Relaxed structures from a DFT study of these cases:
- an O vacancy with added F near the interface of SiO2 on relaxed Si0.25Ge0.75(001)
- an O vacancy near the interface of SiO2 on relaxed Si0.25Ge0.75(001)

They can include metastable forms and reference structures, such as a clean host or a free molecule. Learned potentials proposed many of the starting structures, and made any amorphous part.

A periodic cell (FGe70H4O71Si66, charge -1), relaxed in r2SCAN:
212
Lattice="11.2212 0 0 0 11.2212 0 0.0683 0.5976 30.4881" pbc="T T T"
O 10.615 5.514 0.09
O 11.151 0.396 0.326
O 3.532 11.161 0.438
Ge 6.649 1.168 0.478
Ge 1.671 7.435 0.45
O 5.312 9.315 0.504
Si 4.79 4.801 0.699
Si 6.659 6.387 0.699
Si 10.092 10.439 0.769
Si 0.955 1.571 0.859
Si 9.625 4.498 0.881
Si 5.878 8.37 1.718
Si 2.748 0.418 1.826
Ge 2.908 5.823 1.844
Ge 5.686 2.942 1.927
Ge 0.106 8.688 1.907
Ge 8.347 0.205 2.008
Ge 11.008 3.064 2.169
Ge 8.31 5.784 2.294
Ge 4.192 1.616 3.328
Ge 1.469 4.427 3.328
Ge 4.311 7.254 3.277
Ge 7.071 9.824 3.304
Ge 1.589 10.042 3.295
Ge 9.885 7.299 3.383
Ge 9.696 1.59 3.542
Ge 7.044 4.205 3.572
Ge 0.06 0.146 4.744
Ge 5.619 0.097 4.675
Si 2.855 3.026 4.749
Si 2.937 8.638 4.723
Ge 0.056 5.819 4.759
Ge 5.6 5.751 4.782
Si 8.512 8.628 4.807
Si 8.451 2.96 4.997
Ge 1.473 1.608 6.123
Ge 1.507 7.242 6.113
Ge 7.106 7.178 6.127
Si 4.266 9.982 6.137
Ge 7.02 1.5 6.19
Si 4.212 4.373 6.169
Si 9.899 4.401 6.185
Si 9.891 9.987 6.166
Ge 2.896 0.172 7.532
Ge 5.681 8.608 7.52
Ge 0.075 3.008 7.552
Ge 5.628 2.973 7.556
Ge 2.866 5.793 7.55
Ge 8.513 5.783 7.569
Ge 0.076 8.613 7.556
Ge 8.507 11.363 7.569
Ge 4.259 1.582 9.012
Ge 9.9 1.591 8.974
Ge 7.112 4.345 8.972
Ge 1.495 4.373 8.992
Ge 4.284 7.207 8.96
Ge 9.9 7.202 9.003
Ge 1.515 9.984 8.991
Ge 7.109 9.96 8.984
Si 2.903 3.01 10.387
Si 8.543 2.987 10.368
Ge 0.079 5.757 10.408
Ge 5.68 5.77 10.36
Si 2.931 8.598 10.381
Si 8.502 8.6 10.377
Ge 0.094 11.399 10.394
Ge 5.708 11.382 10.399
Si 4.284 4.382 11.744
Si 9.887 9.976 11.71
Ge 1.537 1.622 11.789
Ge 7.166 1.61 11.77
Si 9.907 4.337 11.769
Ge 1.555 7.167 11.769
Ge 7.106 7.194 11.755
Si 4.316 9.963 11.757
Ge 5.724 3.062 13.122
Ge 8.512 5.741 13.118
Ge 0.054 8.577 13.062
Ge 2.989 11.399 13.141
Ge 0.119 3.025 13.219
Ge 2.956 5.734 13.227
Ge 5.677 8.578 13.195
Ge 8.581 11.378 13.157
Ge 1.491 9.966 14.42
Ge 9.94 7.113 14.507
Ge 4.432 1.614 14.56
Ge 9.949 1.593 14.616
Ge 7.083 4.456 14.622
Ge 7.186 9.942 14.556
Ge 1.575 4.348 14.73
Ge 4.3 7.174 14.7
Si 8.496 3.015 15.896
Si 8.614 8.547 15.887
Si 2.777 8.6 15.915
Ge 0.205 11.369 15.968
Ge 5.863 11.39 15.973
Si 3.033 2.889 16.064
Ge 0.128 5.843 16.074
Ge 5.794 5.903 16.206
Ge 3.893 10.378 17.012
Si 2.179 0.878 17.143
Si 10.405 9.524 17.083
Si 0.937 7.851 17.241
Si 7.301 1.59 17.316
Ge 9.85 4.344 17.343
Si 4.434 4.304 17.428
Si 7.391 7.331 17.505
H 10.763 3.334 18.055
O 8.557 0.916 18.173
O 3.387 5.153 18.416
O 6.68 8.429 18.544
H 4.123 10.012 18.472
O 9.94 9.926 18.616
Si 5.723 2.694 18.66
O 2.033 0.801 18.802
Si 8.728 5.875 18.821
O 1.123 7.713 18.889
O 4.532 1.635 19.102
Si 9.067 11.103 19.31
O 0.922 5.206 19.463
O 9.968 6.708 19.526
O 2.383 3.099 19.715
Si 2.437 4.685 19.652
Si 3.05 1.647 19.75
Si 0.325 6.664 19.85
O 6.547 3.171 19.943
O 7.732 5.291 19.883
O 7.721 10.468 19.945
Si 6.749 9.18 19.979
O 10.015 0.606 20.419
O 5.267 9.675 20.448
Si 6.781 4.412 21.024
O 5.602 5.601 20.955
O 2.981 5.201 21.066
O 7.305 8.187 21.139
O 3.168 1.148 21.266
O 3.924 7.58 21.297
O 0.614 6.936 21.409
Si 4.234 6.025 21.652
Si 4.431 9.047 21.703
Si 10.545 11.453 21.912
F 8.114 4.366 21.996
O 3.145 9.918 22.114
O 10.028 9.938 22.146
O 5.91 3.555 22.244
O 0.928 11.448 22.153
Si 2.531 11.396 22.376
Si 6.953 8.162 22.721
O 5.515 8.909 22.928
O 9.882 1.242 22.975
Si 0.379 6.675 22.981
O 6.892 6.636 23.212
O 4.162 5.855 23.266
O 10.923 5.251 23.354
O 10.504 7.731 23.478
Si 9.691 9.097 23.476
O 8.093 8.912 23.58
Si 6.264 3.125 23.722
O 1.766 6.829 23.802
O 2.986 0.613 23.867
O 7.536 2.119 23.858
Si 9.079 1.909 24.208
O 5.032 2.254 24.285
Si 3.119 6.212 24.44
O 9.742 3.311 24.595
Si 7.107 5.922 24.648
O 6.468 4.442 24.686
Si 10.035 4.877 24.659
O 10.191 9.863 24.775
O 8.702 5.771 24.873
Si 3.947 1.321 24.966
O 2.82 4.866 25.284
O 3.796 7.302 25.433
O 9.225 0.952 25.521
O 6.424 6.94 25.743
O 3.017 2.295 25.871
O 10.939 5.136 25.982
Si 10.12 10.914 25.961
O 4.678 11.479 25.964
O 0.444 11.31 26.255
Si 3.184 3.797 26.427
Si 5.054 7.505 26.434
O 5.04 9.061 26.915
O 4.649 4.058 27.07
Si 4.376 10.514 27.23
O 9.508 10.188 27.285
O 2.757 10.46 27.352
Si 10.713 5.108 27.567
Si 1.344 11.191 27.591
O 2.189 3.947 27.679
O 4.874 6.604 27.775
O 9.207 5.598 27.936
O 1.465 1.456 28.172
O 10.953 3.61 28.19
Si 5.2 5.073 28.195
O 0.541 6.173 28.218
O 6.782 4.745 28.315
Si 1.209 3 28.52
O 0.544 10.253 28.644
Si 10.219 9.757 28.669
O 4.934 11.096 28.664
Si 8.045 5.432 29.039
O 10.267 8.175 28.963
Si 0.154 7.097 29.494
H 7.405 2.316 29.723
O 4.523 4.87 29.657
O 7.505 6.835 29.704
O 9.447 10.487 29.888
O 1.534 3.098 30.097
O 8.647 4.49 30.239
Si 5.043 11.334 30.282
H 2.746 9.042 30.389

A periodic cell (FGe70H4O71Si66, charge +1), relaxed in HSE06:
212
Lattice="11.2212 0 0 0 11.2212 0 0.0683 0.5976 30.4881" pbc="T T T"
O 10.567 5.574 0.117
O 11.14 0.306 0.376
Ge 6.681 1.17 0.498
Ge 1.673 7.419 0.487
O 5.381 9.295 0.466
O 3.587 11.116 0.459
Si 4.801 4.826 0.727
Si 6.686 6.378 0.741
Si 0.973 1.478 0.805
Si 10.087 10.363 0.836
Si 9.636 4.498 0.898
Si 5.887 8.37 1.721
Si 2.765 0.379 1.821
Ge 5.677 2.933 1.925
Ge 2.909 5.817 1.877
Ge 8.345 0.186 2.032
Ge 0.107 8.639 1.968
Ge 11.061 3.038 2.104
Ge 8.316 5.751 2.337
Ge 4.177 1.608 3.329
Ge 1.464 4.405 3.333
Ge 4.301 7.268 3.286
Ge 7.054 9.818 3.325
Ge 1.587 10.028 3.316
Ge 9.868 7.275 3.427
Ge 9.715 1.598 3.513
Ge 7.015 4.186 3.589
Ge 0.041 0.138 4.74
Si 2.922 8.627 4.745
Ge 5.59 11.306 4.682
Si 2.835 3.009 4.757
Ge 5.573 5.746 4.784
Ge 0.036 5.783 4.775
Si 8.484 8.614 4.827
Si 8.444 2.94 4.988
Ge 1.441 1.596 6.128
Ge 1.48 7.225 6.118
Ge 7.067 7.167 6.138
Ge 7 1.485 6.182
Si 4.181 4.366 6.17
Si 9.866 4.382 6.199
Si 4.236 9.976 6.154
Si 9.863 9.984 6.167
Ge 2.851 0.16 7.539
Ge 5.594 2.961 7.544
Ge 5.64 8.594 7.532
Ge 0.035 2.985 7.562
Ge 2.826 5.775 7.557
Ge 8.465 5.766 7.572
Ge 0.035 8.598 7.552
Ge 8.469 11.346 7.574
Ge 4.208 1.582 9.005
Ge 9.846 1.578 8.985
Ge 7.056 4.333 8.975
Ge 1.445 4.361 8.997
Ge 4.228 7.2 8.968
Ge 9.838 7.2 8.998
Ge 1.46 9.975 8.993
Ge 7.059 9.952 8.991
Si 2.848 2.998 10.393
Si 8.476 2.973 10.373
Ge 11.223 5.743 10.394
Ge 5.614 5.752 10.363
Si 2.865 8.589 10.384
Si 8.441 8.591 10.386
Ge 0.03 11.378 10.404
Ge 5.642 11.376 10.392
Ge 1.461 7.159 11.748
Si 4.242 9.965 11.748
Si 9.814 9.964 11.728
Ge 1.468 1.611 11.79
Ge 7.087 1.601 11.774
Si 9.827 4.33 11.764
Si 4.215 4.371 11.756
Ge 7.033 7.182 11.752
Ge 5.651 3.049 13.143
Ge 8.429 5.727 13.123
Ge 11.194 8.554 13.073
Ge 2.913 11.388 13.144
Ge 11.245 3.013 13.205
Ge 2.834 5.718 13.198
Ge 5.593 8.57 13.174
Ge 8.494 11.372 13.165
Ge 1.401 9.96 14.414
Ge 9.849 7.086 14.526
Ge 4.342 1.609 14.573
Ge 9.849 1.601 14.621
Ge 4.141 7.202 14.631
Ge 7.08 9.935 14.555
Ge 1.456 4.34 14.717
Ge 7.011 4.451 14.653
Si 2.667 8.605 15.923
Si 8.557 8.567 15.89
Ge 0.1 11.362 15.938
Si 2.889 2.874 16.038
Si 8.403 2.994 15.968
Ge 5.759 11.37 15.991
Ge 0.043 5.843 16.116
Ge 5.557 5.88 16.121
Ge 3.774 10.381 17.034
Si 2.051 0.87 17.124
Si 10.336 9.54 17.111
Si 6.996 7.495 17.287
Si 0.84 7.854 17.262
Si 7.207 1.543 17.35
Ge 9.918 4.196 17.411
Si 4.255 4.286 17.4
H 10.9 3.176 18.003
O 8.414 0.918 18.302
F 7.805 6.309 18.395
Si 5.537 2.657 18.549
O 3.294 5.079 18.507
O 6.515 8.487 18.479
H 3.983 10.021 18.502
O 9.892 9.957 18.64
O 1.851 0.82 18.778
O 1.012 7.726 18.913
O 4.346 1.614 18.975
Si 8.997 5.398 19.272
Si 9.012 11.092 19.382
Si 2.912 1.596 19.725
O 0.89 5.24 19.656
O 2.262 3.054 19.849
Si 2.378 4.633 19.769
O 9.947 6.598 19.766
O 6.223 3.164 19.925
Si 0.34 6.726 19.986
Si 6.663 9.148 19.968
O 7.709 10.364 20.017
O 9.966 0.617 20.474
O 8.105 4.85 20.48
O 5.214 9.672 20.472
Si 6.676 4.249 21.005
O 5.561 5.41 21.049
O 7.157 7.996 21.002
O 3.177 1.012 21.186
O 2.974 5.135 21.167
O 3.974 7.512 21.272
O 0.643 7.171 21.493
Si 4.21 5.982 21.723
Si 4.423 8.995 21.73
Si 10.564 11.474 21.952
O 3.139 9.843 22.183
O 10.049 9.966 22.177
O 0.953 11.452 22.179
O 6.867 3.494 22.394
Si 2.559 11.351 22.38
Si 6.939 7.989 22.617
O 5.548 8.796 22.901
O 9.922 1.259 23.027
Si 0.497 6.921 23.086
O 6.888 6.475 23.157
O 4.209 5.835 23.325
O 11.003 5.509 23.385
O 8.153 8.672 23.372
Si 9.662 9.161 23.511
O 10.76 8.026 23.736
O 3.102 0.648 23.809
O 1.929 7.002 23.802
Si 6.578 3.044 23.92
O 5.21 2.21 24.045
O 7.738 2.018 24.354
Si 9.348 1.965 24.361
O 9.876 3.466 24.36
Si 3.201 6.311 24.506
Si 10.133 5.007 24.654
Si 7.162 5.923 24.664
O 6.557 4.42 24.789
O 8.76 5.837 24.834
O 9.644 10.092 24.788
Si 4.092 1.382 24.869
O 2.791 5.019 25.358
O 3.927 7.395 25.445
O 9.824 1.229 25.718
O 3.21 2.455 25.675
O 6.513 6.993 25.698
O 4.759 11.585 25.948
O 10.966 5.173 26.015
Si 10.221 10.914 26.013
O 0.611 10.764 26.111
Si 3.222 3.881 26.411
Si 5.186 7.6 26.443
O 5.221 9.165 26.862
O 4.653 4.203 27.077
Si 4.509 10.587 27.217
O 9.578 10.304 27.364
O 2.903 10.436 27.366
Si 1.421 11.023 27.496
O 2.187 3.835 27.619
Si 10.728 5.083 27.602
O 1.32 1.377 27.789
O 5.011 6.719 27.786
O 9.227 5.585 27.957
O 10.941 3.557 28.139
Si 5.239 5.173 28.223
O 6.799 4.767 28.342
O 0.58 6.09 28.289
Si 1.171 2.86 28.379
Si 10.302 9.753 28.7
O 0.638 10.232 28.67
O 5.035 11.163 28.656
O 10.348 8.157 28.866
Si 8.069 5.436 29.072
Si 0.176 7.082 29.507
H 7.439 2.32 29.744
O 4.523 4.987 29.658
O 7.532 6.831 29.747
O 1.553 2.823 29.939
O 9.5 10.382 29.945
O 8.668 4.482 30.256
Si 5.103 11.333 30.291
H 2.746 9.037 30.443

A periodic cell (FGe70H4O71Si66, net moment 1 μB), relaxed in HSE06:
212
Lattice="11.2212 0 0 0 11.2212 0 0.0683 0.5976 30.4881" pbc="T T T"
O 10.575 5.572 0.123
O 11.146 0.308 0.377
Ge 6.685 1.171 0.498
Ge 1.679 7.417 0.494
O 5.384 9.296 0.455
O 3.591 11.118 0.455
Si 4.807 4.827 0.731
Si 6.691 6.382 0.746
Si 0.978 1.48 0.817
Si 10.095 10.364 0.839
Si 9.641 4.499 0.905
Si 5.887 8.374 1.717
Si 2.772 0.376 1.822
Ge 5.682 2.933 1.929
Ge 2.915 5.814 1.884
Ge 8.35 0.186 2.033
Ge 0.113 8.639 1.972
Ge 11.062 3.037 2.114
Ge 8.32 5.752 2.342
Ge 4.181 1.607 3.331
Ge 1.467 4.405 3.34
Ge 4.306 7.269 3.288
Ge 7.054 9.819 3.324
Ge 1.593 10.027 3.32
Ge 9.873 7.275 3.432
Ge 9.716 1.596 3.519
Ge 7.019 4.185 3.593
Ge 0.045 0.136 4.745
Si 2.925 8.626 4.749
Ge 5.594 11.306 4.687
Si 2.838 3.007 4.76
Ge 5.577 5.745 4.788
Ge 0.039 5.784 4.782
Si 8.485 8.614 4.828
Si 8.445 2.938 4.994
Ge 1.444 1.594 6.132
Ge 1.482 7.225 6.126
Ge 7.072 7.166 6.141
Ge 7.001 1.484 6.191
Si 4.184 4.364 6.173
Si 9.867 4.38 6.203
Si 4.239 9.975 6.158
Si 9.864 9.982 6.17
Ge 2.853 0.158 7.545
Ge 5.642 8.591 7.535
Ge 0.036 2.983 7.566
Ge 5.594 2.96 7.553
Ge 2.83 5.772 7.562
Ge 8.468 5.765 7.578
Ge 0.035 8.597 7.559
Ge 8.471 11.343 7.58
Ge 4.208 1.578 9.014
Ge 9.848 1.577 8.988
Ge 7.055 4.336 8.981
Ge 1.448 4.357 9.001
Ge 4.232 7.198 8.973
Ge 9.842 7.197 9.006
Ge 7.061 9.946 8.995
Ge 1.46 9.975 9
Si 2.846 2.994 10.402
Si 8.476 2.973 10.373
Ge 11.232 5.74 10.399
Ge 5.613 5.753 10.375
Si 2.867 8.587 10.386
Si 8.439 8.584 10.392
Ge 0.031 11.381 10.411
Ge 5.643 11.368 10.397
Si 9.812 9.963 11.726
Ge 1.466 1.611 11.805
Ge 7.086 1.598 11.768
Si 9.831 4.329 11.763
Si 4.211 4.368 11.765
Ge 1.475 7.154 11.755
Ge 7.03 7.18 11.77
Si 4.243 9.957 11.757
Ge 5.651 3.04 13.139
Ge 8.435 5.718 13.125
Ge 11.196 8.548 13.061
Ge 11.243 3.019 13.217
Ge 2.843 5.716 13.222
Ge 5.585 8.566 13.197
Ge 2.916 11.383 13.154
Ge 8.488 11.371 13.161
Ge 1.404 9.943 14.411
Ge 9.846 7.102 14.514
Ge 4.335 1.615 14.585
Ge 9.836 1.602 14.617
Ge 7.014 4.43 14.641
Ge 7.076 9.943 14.559
Ge 1.44 4.358 14.738
Ge 4.166 7.176 14.679
Si 8.52 8.544 15.871
Si 2.655 8.583 15.935
Ge 0.088 11.356 15.913
Si 8.402 2.994 15.97
Ge 5.751 11.372 16.001
Si 2.877 2.885 16.05
Ge 11.216 5.847 16.126
Ge 5.651 5.865 16.147
Ge 3.757 10.372 17.024
Si 2.028 0.865 17.105
Si 10.301 9.535 17.058
Si 0.79 7.863 17.255
Si 7.21 1.546 17.366
Ge 9.901 4.189 17.42
Si 4.314 4.275 17.378
Si 7.242 7.277 17.387
H 10.99 3.118 17.685
O 8.415 0.911 18.309
O 3.444 5.117 18.528
O 6.63 8.336 18.506
H 3.972 10.004 18.49
Si 5.506 2.609 18.559
O 9.89 9.951 18.598
O 1.808 0.811 18.76
O 4.315 1.523 18.887
O 0.878 7.797 18.918
Si 9.011 11.063 19.367
O 1.01 5.31 19.515
Si 2.897 1.59 19.669
O 2.313 3.075 19.732
Si 2.453 4.654 19.722
Si 9.365 4.879 19.664
O 9.967 6.385 19.882
Si 6.717 9.059 19.95
O 5.984 3.095 20.03
Si 0.336 6.707 19.977
O 7.718 10.32 20.001
O 7.855 4.887 20.216
O 5.244 9.579 20.422
O 9.964 0.58 20.465
F 10.124 3.861 20.622
Si 6.575 4.257 20.959
O 5.503 5.444 21.088
O 7.211 7.975 21.051
O 3.144 1.065 21.159
O 2.942 5.094 21.186
O 3.886 7.511 21.295
O 0.699 7.129 21.489
Si 4.147 5.985 21.744
Si 4.423 8.98 21.692
Si 10.562 11.456 21.939
O 3.172 9.884 22.132
O 10.029 9.955 22.183
O 0.952 11.425 22.169
Si 2.563 11.374 22.345
O 6.886 3.556 22.371
Si 6.931 7.99 22.641
O 5.523 8.778 22.887
O 9.938 1.242 23.028
Si 0.494 6.899 23.073
O 6.883 6.481 23.193
O 4.164 5.844 23.349
O 11.024 5.48 23.396
O 8.11 8.707 23.432
Si 9.64 9.146 23.508
O 10.705 7.976 23.691
O 3.102 0.669 23.783
Si 6.586 3.062 23.878
O 1.896 7.031 23.85
O 5.219 2.219 24.013
O 7.739 2.023 24.305
Si 9.347 1.955 24.345
O 9.891 3.448 24.39
Si 3.174 6.334 24.531
Si 10.143 4.993 24.659
Si 7.167 5.912 24.682
Si 4.098 1.399 24.839
O 6.56 4.409 24.795
O 8.767 5.818 24.848
O 9.69 10.056 24.8
O 2.77 5.045 25.395
O 3.925 7.409 25.467
O 9.791 1.21 25.712
O 3.228 2.477 25.658
O 6.517 6.974 25.732
O 4.753 11.597 25.93
O 10.975 5.171 26.023
Si 10.228 10.91 26.012
O 0.62 10.789 26.12
Si 3.23 3.892 26.413
Si 5.192 7.606 26.454
O 5.237 9.177 26.86
O 4.661 4.223 27.077
Si 4.517 10.6 27.203
O 9.59 10.301 27.369
O 2.913 10.438 27.365
Si 1.432 11.027 27.503
O 2.209 3.826 27.635
Si 10.738 5.082 27.607
O 1.337 1.376 27.816
O 5.008 6.738 27.809
O 9.237 5.585 27.967
O 10.955 3.557 28.147
Si 5.242 5.187 28.228
O 6.803 4.78 28.349
O 0.591 6.087 28.296
Si 1.185 2.863 28.394
O 5.041 11.176 28.645
Si 10.314 9.751 28.703
O 0.651 10.226 28.673
O 10.358 8.154 28.872
Si 8.076 5.442 29.078
Si 0.185 7.079 29.513
H 7.442 2.318 29.742
O 4.527 4.987 29.662
O 7.543 6.838 29.753
O 9.511 10.381 29.947
O 1.56 2.834 29.956
O 8.672 4.484 30.262
Si 5.107 11.337 30.283
H 2.757 9.034 30.453

A periodic cell (FGe70H4O71Si66, charge -1), relaxed in HSE06:
212
Lattice="11.2212 0 0 0 11.2212 0 0.0683 0.5976 30.4881" pbc="T T T"
O 10.564 5.569 0.113
O 11.143 0.316 0.368
O 3.585 11.119 0.448
Ge 6.68 1.173 0.5
Ge 1.672 7.416 0.49
O 5.379 9.296 0.452
Si 4.801 4.822 0.73
Si 6.684 6.379 0.742
Si 0.974 1.484 0.823
Si 10.092 10.37 0.834
Si 9.634 4.496 0.904
Si 5.882 8.373 1.716
Si 2.768 0.374 1.821
Ge 5.676 2.933 1.932
Ge 2.909 5.814 1.881
Ge 8.346 0.186 2.032
Ge 0.106 8.642 1.967
Ge 11.055 3.039 2.118
Ge 8.314 5.752 2.339
Ge 4.175 1.606 3.331
Ge 1.461 4.407 3.342
Ge 4.301 7.269 3.286
Ge 7.048 9.819 3.322
Ge 1.588 10.028 3.317
Ge 9.867 7.276 3.429
Ge 9.709 1.596 3.522
Ge 7.013 4.186 3.594
Ge 0.04 0.137 4.746
Si 2.918 8.626 4.748
Ge 5.589 11.307 4.688
Si 2.832 3.007 4.76
Ge 5.571 5.747 4.789
Ge 0.033 5.787 4.783
Si 8.479 8.614 4.827
Si 8.438 2.938 4.996
Ge 1.438 1.596 6.134
Ge 1.476 7.227 6.128
Ge 7.064 7.168 6.142
Ge 6.994 1.486 6.195
Si 4.177 4.365 6.172
Si 9.86 4.383 6.203
Si 4.232 9.976 6.157
Si 9.857 9.982 6.169
Ge 2.846 0.159 7.546
Ge 5.635 8.594 7.536
Ge 0.029 2.986 7.567
Ge 5.586 2.962 7.556
Ge 2.824 5.774 7.564
Ge 8.46 5.767 7.578
Ge 0.026 8.599 7.561
Ge 8.465 11.342 7.582
Ge 4.202 1.579 9.017
Ge 9.841 1.579 8.989
Ge 7.047 4.34 8.984
Ge 1.44 4.36 9.002
Ge 4.226 7.199 8.976
Ge 9.831 7.199 9.008
Ge 7.053 9.947 8.998
Ge 1.452 9.977 9.002
Si 2.84 2.997 10.403
Si 8.467 2.973 10.373
Ge 11.224 5.744 10.399
Ge 5.609 5.758 10.382
Si 2.858 8.588 10.387
Si 8.428 8.584 10.397
Ge 0.023 11.383 10.415
Ge 5.637 11.371 10.401
Si 9.8 9.968 11.729
Ge 1.46 1.614 11.808
Ge 7.08 1.602 11.773
Si 9.824 4.33 11.761
Si 4.202 4.373 11.768
Ge 1.465 7.156 11.755
Ge 7.023 7.183 11.785
Si 4.237 9.955 11.757
Ge 5.651 3.051 13.142
Ge 8.433 5.713 13.133
Ge 11.182 8.547 13.061
Ge 11.237 3.022 13.219
Ge 2.839 5.73 13.224
Ge 5.568 8.569 13.21
Ge 2.911 11.385 13.154
Ge 8.47 11.366 13.17
Ge 1.393 9.946 14.407
Ge 9.826 7.12 14.522
Ge 4.334 1.619 14.582
Ge 9.83 1.601 14.617
Ge 7.086 9.919 14.576
Ge 1.436 4.363 14.738
Ge 6.993 4.45 14.655
Ge 4.173 7.154 14.699
Si 8.436 8.461 15.916
Si 2.646 8.579 15.919
Ge 0.069 11.343 15.916
Si 2.88 2.892 16.048
Si 8.395 3.005 15.959
Ge 5.75 11.368 15.989
Ge 11.204 5.854 16.118
Ge 5.729 5.949 16.188
Si 10.244 9.509 17.024
Ge 3.75 10.372 17.007
Si 2.018 0.867 17.091
Si 0.771 7.876 17.241
Si 4.348 4.305 17.329
Si 7.209 1.549 17.353
Ge 9.901 4.193 17.409
H 10.998 3.108 17.635
Si 7.466 7.082 17.612
O 8.407 0.912 18.304
Si 5.508 2.629 18.53
O 3.48 5.118 18.513
O 6.704 8.326 18.519
H 3.968 10.007 18.475
O 9.876 9.947 18.577
O 1.815 0.812 18.752
O 4.324 1.538 18.886
O 0.879 7.821 18.908
Si 9.009 11.059 19.352
O 1.046 5.336 19.487
Si 9.363 4.911 19.632
Si 2.901 1.603 19.651
O 2.312 3.086 19.715
Si 2.478 4.662 19.693
O 9.996 6.395 19.91
Si 6.749 9.05 19.941
O 5.984 3.13 20.002
Si 0.36 6.718 19.965
O 7.73 10.334 20.029
O 7.896 4.881 20.291
O 9.98 0.574 20.446
O 5.268 9.568 20.417
F 10.16 3.874 20.556
Si 6.582 4.263 20.956
O 5.526 5.465 21.101
O 7.239 7.992 21.081
O 3.135 1.085 21.151
O 2.965 5.089 21.167
O 3.887 7.516 21.307
O 0.743 7.125 21.483
Si 4.156 5.988 21.735
Si 4.438 8.986 21.681
Si 10.563 11.449 21.92
O 3.187 9.896 22.117
O 10.023 9.951 22.175
O 0.95 11.415 22.17
Si 2.564 11.379 22.328
O 6.85 3.539 22.371
Si 6.935 8.007 22.657
O 5.522 8.79 22.896
O 9.933 1.233 23.014
Si 0.504 6.892 23.057
O 6.878 6.499 23.216
O 4.156 5.837 23.343
O 11.042 5.469 23.392
O 8.104 8.724 23.472
Si 9.643 9.141 23.5
O 10.693 7.955 23.663
O 3.097 0.671 23.775
Si 6.579 3.059 23.879
O 1.89 7.034 23.869
O 5.214 2.219 24.04
O 7.737 2.02 24.301
Si 9.345 1.95 24.326
O 9.89 3.443 24.376
Si 3.176 6.33 24.526
Si 10.149 4.987 24.647
Si 7.174 5.911 24.689
Si 4.085 1.391 24.84
O 6.568 4.407 24.8
O 8.775 5.813 24.846
O 9.742 10.044 24.795
O 2.774 5.041 25.395
O 3.935 7.398 25.467
O 9.792 1.208 25.697
O 3.213 2.465 25.669
O 6.529 6.96 25.759
O 4.737 11.582 25.931
O 10.974 5.153 26.02
Si 10.244 10.915 26.005
O 0.636 10.811 26.133
Si 3.226 3.886 26.413
Si 5.194 7.594 26.46
O 5.236 9.167 26.87
O 4.66 4.209 27.078
Si 4.516 10.59 27.208
O 9.599 10.307 27.361
O 2.914 10.426 27.389
Si 1.439 11.03 27.521
O 2.208 3.83 27.639
Si 10.733 5.075 27.602
O 1.355 1.377 27.847
O 4.997 6.727 27.814
O 9.232 5.575 27.963
O 10.956 3.553 28.152
Si 5.236 5.176 28.229
O 6.798 4.772 28.349
O 0.581 6.089 28.288
Si 1.19 2.869 28.407
O 5.047 11.177 28.645
Si 10.31 9.754 28.7
O 0.648 10.223 28.68
O 10.349 8.156 28.867
Si 8.072 5.435 29.077
Si 0.176 7.079 29.509
H 7.431 2.319 29.739
O 4.521 4.972 29.662
O 7.538 6.833 29.749
O 9.506 10.388 29.94
O 1.559 2.853 29.969
O 8.666 4.479 30.26
Si 5.105 11.338 30.284
H 2.745 9.028 30.435
